## ZnF2(110) with a single extra ZnF2 formula unit, ligand transfer F* + TiCl4 → Cl* + TiFCl3, which hands Cl to the added Zn atom (originally bonded to 5 F), surface area of 1.65 nm² per cell
HSE06-D3(BJ)//r²SCAN+rVV10 results
remark: r2SCAN+rVV10 missed its lab check on barriers; a higher saddle may lie on the way; a lower path may exist; a more strongly bound state lies off this path; the product has a lower form; the saddle may be that of another motion
maximum energy climb along the path through desorption, from any state to a later one: 1.34 eV

## amorphous InGaZnO_x (In/Ga/Zn molar ratio 1/3/6), O atom (bonded to 1 Ga and 3 Zn; to 1 In, 1 Ga and 2 Zn without the defect; 3.44 Å from the defect) at interstitial H (charge -1; as a hydroxyl; nearest metals Zn at 2.6 Å, Zn at 2.6 Å, Zn at 2.6 Å, Ga at 2.7 Å and Zn at 2.7 Å)
DFT-r2SCAN results
remark: such values missed their lab check; a learned potential made the glass; metals trap two of the electrons, and in HSE06 such forms are almost never as stable as charge +1; includes a lasting rearrangement of the glass
¹⁷O C_Q: -2.05 MHz
asymmetry parameter η of the electric field gradient tensor: 0.81

## c-Si, complex of a substitutional tin impurity and copper at an interstitial site, charge 0, spin 1/2, about C2v symmetry, nucleus: Si with 4 Si at 2.34 to 2.36 Å, 4.77 Å from the atom with the most spin, mean of 2 alike
PBEsol on HSE06 geometries results
remark: probably depends on the cell's size; the isotropic part lacks core polarization
²⁹Si Fermi contact term: -47.9 MHz
²⁹Si anisotropic hyperfine parameter b (with A∥ = a + 2b): -1.35 MHz

## indium gallium zinc oxide (InGaZnO4), recoiling O atom, layered, ordered Ga/Zn sites, lattice constants b < a < c, 2 Ga + 2 Zn neighbours, 182 atoms, T = 0 K, PKA direction [1 -0.3 -0.75], 42° from the nearest bond direction, impact parameter 0.3 Å on the O atom 2.6 Å along the path, single run with E_PKA = 24.8 eV
r²SCAN molecular dynamics results
remark: may be off, as a trajectory didn't conserve energy well; may depend on the k-points and the cell's size
ΔE_pot at 28.01 fs (relative to the pristine crystal): 12.78 eV
ΔE_pot at 42.02 fs (relative to the pristine crystal): 13.16 eV
ΔE_pot at 62.42 fs (relative to the pristine crystal): 15.99 eV
ΔE_pot at 93.19 fs (relative to the pristine crystal): 15.92 eV
ΔE_pot at 138.79 fs (relative to the pristine crystal): 16.39 eV
ΔE_pot at 209.22 fs (relative to the pristine crystal): 13.47 eV

## amorphous InGaZnO_x (In/Ga/Zn molar ratio 1/2/1), O atom (bonded to 2 Ga and 1 Zn; 2.82 Å from the defect) at an O vacancy holding one H (charge +1; as H on metal; the missing O was bonded to 1 In, 1 Ga and 1 Zn; nearest metals Ga at 1.8 Å, Zn at 2.3 Å, In at 2.6 Å, Ga at 3.2 Å and Zn at 3.3 Å)
DFT-r2SCAN results
remark: not checked against measurements; a learned potential made the glass; without the cell's charged background, about 0.2 eV higher per unit of positive charge; with the core hole its sign may differ
O 1s BE shift (initial state only) vs. mean O BE of the defect-free film: -0.19 eV
O 1s binding energy shift in the initial-state approximation, relative to the same atom without the defect: -0.08 eV

## clean (0001) surface of cobalt, Cl atom (bonded to 3 Co of the surface; one of 3 alike) of reacted InCl3 (split into In (on Co) and 3 × Cl (on Co)), surface concentration Γ = 1.19 nm⁻²
PBEsol ΔSCF on r²SCAN+rVV10 geometries results
remark: its lab check passed, but had no case like this; other products may be lower
Cl 2p3/2 BE (vs. EF, one-point calibration to experiment): 198.79 eV

## amorphous Al2O3 on amorphous SiO2, O atom (bonded to 1 H at 1.01 Å and 2 Al at 1.75 to 1.85 Å; bonded to the added H; 2.3 Å into the amorphous Al2O3 from the interface) at an O vacancy with added 2 H (charge +4; 2.0 Å into the amorphous Al2O3 from the interface) in a stack
PBEsol ΔSCF on HSE06 geometries results
remark: atoms' shifts narrowly missed their lab check; one small model of the interface; includes a wider rearrangement of the stack; an unsure alignment; atoms move off their sites; the passivant doesn't stay bonded at the defect
ΔBE (O 1s, same atom, with defect minus without): 3.61 eV
contribution of initial-state effects to the oxygen 1s XPS shift compared with the same atom without the defect: 3.36 eV
core-hole screening contribution to the O 1s shift with respect to the same atom in the absence of the defect: 0.25 eV

## rhombohedral LaAlO3, hafnium atom occupying an aluminum lattice site, charge +1, atom: Al with 6 O at 1.90 to 1.91 Å, 5.4 Å from the defect
PBEsol ΔSCF on r²SCAN geometries results
remark: such values missed their lab check, which had only other elements
binding-energy shift of the Al 2p photoemission peak from its position in the defect-free material: 0.09 eV